Computed values

According to r²SCAN, PdPtIn2 (space group Fm-3m) has a unscreened plasma energy of free electrons of 7.80 eV, a lowest plasmon of 11.50 eV, a plasmonic quality −ε1/ε2 at 633 nm of 0.34, a sunlight absorbed by an opaque piece of 30 %, a daylight through a 10 nm film of 43 % and a mean interband ε2 from 800 to 2500 nm of 6.4.
At the r2SCAN+rVV10 level, Sn4SbAsTe2 (space group P2/m) shows a unscreened plasma energy of free electrons of 6.12 eV, a least unscreened plasma energy over polarisations of 5.69 eV, a lowest plasmon of 15.25 eV, a plasmonic quality −ε1/ε2 at 633 nm of 0.66, a sunlight absorbed by an opaque piece of 27 % and a daylight through a 10 nm film of 12 %.
At the r²SCAN level, In3Pt2Zr3 (space group P-62m) shows a unscreened plasma energy of free electrons of 3.13 eV, a least unscreened plasma energy over polarisations of 2.33 eV, a lowest plasmon of 13.65 eV, a plasmonic quality −ε1/ε2 at 633 nm of 0.08, a sunlight absorbed by an opaque piece of 41 % and a daylight through a 10 nm film of 21 %.
At the r²SCAN level, Sr2CaPd6PtB2 (space group R-3m) shows a unscreened plasma energy of free electrons of 2.62 eV, a least unscreened plasma energy over polarisations of 2.02 eV, a lowest plasmon of 9.68 eV, a plasmonic quality −ε1/ε2 at 633 nm of 0.10, a sunlight absorbed by an opaque piece of 42 % and a daylight through a 10 nm film of 29 %.
At the r²SCAN level, Pt5CrSb (space group P4/mmm) shows a unscreened plasma energy of free electrons of 4.48 eV, a least unscreened plasma energy over polarisations of 4.02 eV, a lowest plasmon of 23.87 eV, a plasmonic quality −ε1/ε2 at 633 nm of 0.08, a sunlight absorbed by an opaque piece of 36 % and a daylight through a 10 nm film of 14 %.
At the r2SCAN+rVV10 level, SrLaPd (space group Cmcm) shows a unscreened plasma energy of free electrons of 3.33 eV, a least unscreened plasma energy over polarisations of 2.50 eV, a lowest plasmon of 9.68 eV, a plasmonic quality −ε1/ε2 at 633 nm of 0.49, a sunlight absorbed by an opaque piece of 44 % and a daylight through a 10 nm film of 43 %.
According to r²SCAN, Rh5Sr2Si4 (space group Fmmm) has a unscreened plasma energy of free electrons of 3.96 eV, a least unscreened plasma energy over polarisations of 2.53 eV, a lowest plasmon of 16.62 eV, a sunlight absorbed by an opaque piece of 46 %, a daylight through a 10 nm film of 36 % and a width of hyperbolic range of 0.00 eV.
At the r²SCAN level, ZrNb2Co (space group P21/m) shows a unscreened plasma energy of free electrons of 3.69 eV, a least unscreened plasma energy over polarisations of 2.80 eV, a lowest plasmon of 18.52 eV, a plasmonic quality −ε1/ε2 at 633 nm of 0.18, a sunlight absorbed by an opaque piece of 36 % and a daylight through a 10 nm film of 16 %.
According to r²SCAN, RhTa5 (space group Cmmm) has a unscreened plasma energy of free electrons of 5.13 eV, a least unscreened plasma energy over polarisations of 4.01 eV, a lowest plasmon of 22.09 eV, a plasmonic quality −ε1/ε2 at 633 nm of 0.29, a sunlight absorbed by an opaque piece of 33 % and a daylight through a 10 nm film of 18 %.
At the r²SCAN level, ZrRuRhGa (space group F-43m) shows a unscreened plasma energy of free electrons of 1.56 eV, a lowest plasmon of 15.00 eV, a sunlight absorbed by an opaque piece of 48 %, a daylight through a 10 nm film of 24 % and a mean interband ε2 from 800 to 2500 nm of 29.
According to r²SCAN, Ba2MgPd4Sn3 (space group P-4m2) has a unscreened plasma energy of free electrons of 3.93 eV, a least unscreened plasma energy over polarisations of 3.13 eV, a lowest plasmon of 11.03 eV, a plasmonic quality −ε1/ε2 at 633 nm of 0.47, a sunlight absorbed by an opaque piece of 39 % and a daylight through a 10 nm film of 42 %.
According to r²SCAN, Al3Zn2Ag4 (space group C2/m) has a unscreened plasma energy of free electrons of 6.47 eV, a least unscreened plasma energy over polarisations of 6.24 eV, a lowest plasmon of 11.03 eV, a plasmonic quality −ε1/ε2 at 633 nm of 0.51, a sunlight absorbed by an opaque piece of 26 % and a daylight through a 10 nm film of 15 %.
At the r²SCAN level, Sn3Ag2Se6 (space group C2/m) shows a unscreened plasma energy of free electrons of 3.56 eV, a least unscreened plasma energy over polarisations of 3.14 eV, a lowest plasmon of 16.31 eV, a sunlight absorbed by an opaque piece of 60 %, a daylight through a 10 nm film of 36 % and a width of hyperbolic range of 0.01 eV.
At the r²SCAN level, MnTa2 (space group Cmcm) shows a unscreened plasma energy of free electrons of 4.90 eV, a least unscreened plasma energy over polarisations of 3.60 eV, a lowest plasmon of 22.03 eV, a sunlight absorbed by an opaque piece of 39 %, a daylight through a 10 nm film of 13 % and a width of hyperbolic range of 0.00 eV.
At the r²SCAN level, ordered BaMg0.5Zn1.5Al2 (space group P-4m2) shows a unscreened plasma energy of free electrons of 4.82 eV, a least unscreened plasma energy over polarisations of 4.50 eV, a lowest plasmon of 11.22 eV, a plasmonic quality −ε1/ε2 at 633 nm of 0.18, a sunlight absorbed by an opaque piece of 40 % and a daylight through a 10 nm film of 25 %.
At the r²SCAN level, Al2ZnAgLa (space group I-4m2) shows a unscreened plasma energy of free electrons of 5.38 eV, a least unscreened plasma energy over polarisations of 5.12 eV, a lowest plasmon of 12.79 eV, a sunlight absorbed by an opaque piece of 41 %, a daylight through a 10 nm film of 24 % and a width of hyperbolic range of 0.00 eV.